| crystal | space group | system | functional | remark | surface energy [J/m²] |
|---|---|---|---|---|---|
| Co7Pt | Fm-3m | (110) surface | r2SCAN | - | 2.39 |
| (10-10) B4 magnesium sulfide surface | - | - | r2SCAN | - | 0.64 |
| (041) Sn4Pd surface | Ccce, no. 68 | - | r2SCAN | perhaps lowered by a distortion | 0.50 |
| (051) MoPt2-type Pt2W surface | - | - | r2SCAN | - | 2.63 |
| (01-15) HfGeS3 surface | R3c, no. 161 | - | r2SCAN+rVV10 | - | 0.58 |
| (11-20) wurtzite lanthanum nitride surface | - | - | r2SCAN | - | 0.83 |
| (102) NiSmC2 surface | Amm2, no. 38 | without spin polarization | r2SCAN | - | 1.54 |
| (201) ordered ZnSnAs1.5P0.5 surface | C2, no. 5 | - | r2SCAN+rVV10 | - | 0.92 |
| (10-14) PaLiO3 surface | R3c, no. 161 | - | r2SCAN | - | 1.02 |
| (10-11) RuCo3 surface | P-6m2, no. 187 | - | r2SCAN | - | 2.41 |
| (101) Sn2InLi surface | P4/mmm, no. 123 | - | r2SCAN | - | 0.41 |
| (20-1) β-sulfur trioxide surface | - | - | r2SCAN+rVV10 | - | 0.13 |
| (110) CrAl2MnN4 surface | I-4, no. 82 | - | r2SCAN | - | 2.10 |
| (100) Au3Cs2 surface | Immm, no. 71 | - | r2SCAN+rVV10 | - | 0.35 |
| (40-47) Sn6Tl6ZnCs6 surface | R-3, no. 148 | - | PBEsol | perhaps lowered by a distortion | 0.16 |
| (010) scandium borate surface | P2_1/c, no. 14 | - | r2SCAN | - | 0.85 |